Within r2SCAN, Y2PdGa [P4/mmm] is found to have an in-plane ρλ product of 15.84 10⁻¹⁶ Ω m² and a ρ0λ along c of 20.79 10⁻¹⁶ Ω m².
Within r2SCAN, BaPdInGa [R3m] is found to have an in-plane ρλ product of 13.90 10⁻¹⁶ Ω m² and a ρ0λ along c of 19.78 10⁻¹⁶ Ω m².
Within PBEsol, BePd2 [I4/mmm] is found to have an in-plane ρλ product of 8.019 10⁻¹⁶ Ω m² and a ρ0λ along c of 10.05 10⁻¹⁶ Ω m².
Within PBEsol, YScSn [P4/nmm] is found to have an in-plane ρλ product of 22.06 10⁻¹⁶ Ω m², a ρ0λ along c of 27.71 10⁻¹⁶ Ω m², a Poisson's ratio (Hill) of 0.261, a longitudinal wave velocity of the polycrystalline aggregate of 4.729 km/s, a polycrystalline shear wave velocity of 2.688 km/s and a Debye characteristic temperature from elastic data of 302.0 K.
Within LDA, rock-salt TiN [Fm-3m] (+2.4% biaxial strain in the (111) plane) is found to have an in-plane ρλ product of 6.191 10⁻¹⁶ Ω m², a ρ0λ along c of 5.709 10⁻¹⁶ Ω m², a strain-induced change in total energy of 19.06 meV/atom and an average in-plane stress (tensile positive) of 13.79 GPa.
Ta2SiC [R-3m] was studied in r2SCAN, where its in-plane ρλ product equals 6.762 10⁻¹⁶ Ω m² and its ρ0λ along c equals 8.769 10⁻¹⁶ Ω m².
Within r2SCAN, IrCu2Al [I4/mmm] is found to have an in-plane ρλ product of 10.27 10⁻¹⁶ Ω m² and a ρ0λ along c of 6.925 10⁻¹⁶ Ω m².
Within BLYP, In (indium) [I4/mmm] (uniaxial strain ∥ [001]: +2%, transverse dimensions constant) is found to have an in-plane ρλ product of 8.938 10⁻¹⁶ Ω m² and a ρ0λ along c of 9.415 10⁻¹⁶ Ω m².
Within SG4, TiPtAuAg [I-4m2] is found to have an in-plane ρλ product of 21.18 10⁻¹⁶ Ω m² and a ρ0λ along c of 32.97 10⁻¹⁶ Ω m².
Within PBEsol, MoRu2Ni [P-6m2] (at p = 1.5 GPa) is found to have an in-plane ρλ product of 5.390 10⁻¹⁶ Ω m² and a ρ0λ along c of 6.286 10⁻¹⁶ Ω m².
Pd2Si [Immm] was studied in r2SCAN+D3(BJ), where its in-plane ρλ product equals 7.630 10⁻¹⁶ Ω m² and its ρ0λ along c equals 13.21 10⁻¹⁶ Ω m².
Within PBEsol, Co2AlGa2 [P-3m1] is found to have an in-plane ρλ product of 7.789 10⁻¹⁶ Ω m², a ρ0λ along c of 9.642 10⁻¹⁶ Ω m², a Poisson's ratio (Hill) of 0.286, a longitudinal wave velocity of the polycrystalline aggregate of 5.992 km/s, a polycrystalline shear wave velocity of 3.282 km/s and a Debye characteristic temperature from elastic data of 460.6 K.
RhCu2Zn3 [P4/mmm] was studied in PBEsol, where its in-plane ρλ product equals 9.682 10⁻¹⁶ Ω m², its ρ0λ along c equals 10.37 10⁻¹⁶ Ω m², its Poisson's ratio (Hill) equals 0.348, its longitudinal wave velocity of the polycrystalline aggregate equals 4.855 km/s, its polycrystalline shear wave velocity equals 2.345 km/s and its Debye characteristic temperature from elastic data equals 337.1 K.
Within r2SCAN, LiAg [R-3m] is found to have an in-plane ρλ product of 8.180 10⁻¹⁶ Ω m² and a ρ0λ along c of 11.08 10⁻¹⁶ Ω m².
Within PBEsol, Nb2CuSn [P4/mmm] is found to have an in-plane ρλ product of 12.34 10⁻¹⁶ Ω m², a ρ0λ along c of 13.11 10⁻¹⁶ Ω m² and a Poisson's ratio (Hill) of 0.386.
Within PBEsol, VWGe2Si2 [P4mm] is found to have an in-plane ρλ product of 15.23 10⁻¹⁶ Ω m², a ρ0λ along c of 53.92 10⁻¹⁶ Ω m², a Poisson's ratio (Hill) of 0.179, a longitudinal wave velocity of the polycrystalline aggregate of 6.631 km/s, a polycrystalline shear wave velocity of 4.144 km/s and a Debye characteristic temperature from elastic data of 567.1 K.
Within AM05, NbNi [P4/mmm] is found to have an in-plane ρλ product of 5.960 10⁻¹⁶ Ω m² and a ρ0λ along c of 6.175 10⁻¹⁶ Ω m².
Within PBEsol, SrRhP [P63/mmc] is found to have an in-plane ρλ product of 6.216 10⁻¹⁶ Ω m², a Poisson's ratio (Hill) of 0.345, a longitudinal wave velocity of the polycrystalline aggregate of 4.807 km/s, a polycrystalline shear wave velocity of 2.340 km/s and a Debye characteristic temperature from elastic data of 284.2 K.
Within PBEsol, AuSb [I4/mmm] is found to have an in-plane ρλ product of 7.662 10⁻¹⁶ Ω m² and a ρ0λ along c of 6.161 10⁻¹⁶ Ω m².
Within r2SCAN, AgAuIn2 [P-3m1] is found to have an in-plane ρλ product of 8.921 10⁻¹⁶ Ω m².
VNiGa [I4mm] (cell parameters taken from VRuGa) was studied in PBEsol, where its in-plane ρλ product equals 8.709 10⁻¹⁶ Ω m² and its ρ0λ along c equals 10.43 10⁻¹⁶ Ω m².
IrNiGe [P4/nmm] was studied in PBEsol, where its in-plane ρλ product equals 11.70 10⁻¹⁶ Ω m², its ρ0λ along c equals 9.070 10⁻¹⁶ Ω m² and its Poisson's ratio (Hill) equals 0.434.
HfInSe2 [R-3m] was studied in r2SCAN, where its in-plane ρλ product equals 14.63 10⁻¹⁶ Ω m² and its ρ0λ along c equals 99.09 10⁻¹⁶ Ω m².
Within PBEsol, Mo2RuAl [P4mm] is found to have an in-plane ρλ product of 9.693 10⁻¹⁶ Ω m² and a ρ0λ along c of 14.12 10⁻¹⁶ Ω m².